compound  symmetry  method  computed band-gap energy [eV]  experiment
SrCuO2I  Cmcm  DFT-HSE06  0.97  -
(CH5N)(S6)2  P1  DFT-HSE06  2.77  -
NbPS3  R-3  r2SCAN+rVV10  0.38  -
Rb2SiF6  Fm-3m  r2SCAN+rVV10  8.37  -
strontium magnesium fluoride SrMgF4  Cmc2_1  PBE0  9.80  -
rubidium iodide RbI  F-43m  rev-vdW-DF2  3.52  RbI (rock salt, Fm-3m): band gap = 6.3 eV (mostly low-temperature values)
Mn8Co3Ni3Pt2  Pm-3m  DFT-r2SCAN  0.00  -
LiCd2InS4  Cm  DFT-HSE06  2.36  -
ordered Cs0.2Li0.8Cl  P4/nmm  DFT-PBE  5.34  -
BiOBr  Pnma  HSEsol  3.56  BiOBr (P4/nmm): band gap = 2.8 eV
ScMgCo4  F-43m  DFT-r2SCAN  0.00  -
barium calcium fluoride BaCa2F6  I4/mmm  DFT-HSE06  8.31  -